Simulation summary

| crystal | space group | system | method | remark | formation enthalpy [eV/atom] |
|---|---|---|---|---|---|
| SrLa₂Sn₂ | P4/mbm | - | SG4 | doubtful: it includes the strain energy of another functional's geometry | -0.70 |
| Ca₄Rh₄SnSi₂GeN₄ | Pm | - | HSE06 | - | -0.88 |
| In₂GaAlS₆ | C2/c | - | PET-OMAD-S (machine-learned potential) | - | -0.69 |
| CoCu₂Al | C2/m | - | r2SCAN | - | -0.10 |
| CuZnCdInS4 | I-4 | - | LDA | doubtful: it includes the strain energy of another functional's geometry | -0.68 |
| Hf5SSe9 | Cm | - | LDA | doubtful: it includes the strain energy of another functional's geometry | -1.41 |
| Ta2CSb2 | R-3m | - | rVV10 | - | -0.24 |
| BaAgBiSe₃ | P2₁/m | - | SevenNet-l3i5 (machine-learned potential) | - | -0.89 |
| BaSrAg2Sb2Se6 | Pm | - | MS1 | - | -0.82 |
| GeSb₂Se₂Te₂ | R-3m | - | r2SCAN | - | 0.00 |
| PbGe3STe3 | Cm | - | r2SCAN | doubtful: it relaxed to a cell whose proportions differ from the given one's by over 8% | -0.14 |
| Ag₄CdHgSi₂Se₂Te₆ | Cm | - | MACE-MPA-0+D3(BJ) (machine-learned potential) | - | -0.12 |
| Rb₂Cd₂OSe₂ | C2/m | - | PBEsol | - | -1.00 |
| ordered WTe₀.₇₅S₁.₂₅ | Pm | - | r2SCAN+D3(BJ) | - | -0.57 |
| Na₂HgF₄ | C2/m | - | vdW-DF3-opt2 | doubtful: it includes the strain energy of another functional's geometry | -2.22 |
| SrAcO₂I | I4mm | - | HSE06 | - | -2.95 |
| Sr₂CaGa₂Ge₂ | Immm | - | optB88-vdW | doubtful: it includes the strain energy of another functional's geometry | -0.62 |
| Ru₄IrPtNi₂Al₈ | Fmm2 | - | HSE06 | doubtful: it includes the strain energy of another functional's geometry | -0.99 |
| In3Ga3SeTe5 | Cm | sheet, 1 layer | r2SCAN+D3(BJ) | - | -0.39 |
| NiBi₂F₈ | C2/m | - | BEEF-vdW | not the ground state; doubtful: it includes the strain energy of another functional's geometry | -2.23 |
| CoInSn | P4/mbm | - | PBEsol | - | -0.09 |
| RbTlZn₂Sb₂ | P-3m1 | - | MS-B86bl | doubtful: it includes the strain energy of another functional's geometry | -0.17 |
| BaPbCu₄O₄ | I-4m2 | - | r2SCAN | - | -1.13 |
| Au₂Ag₃ | R-3m | - | PBEsol | - | -0.04 |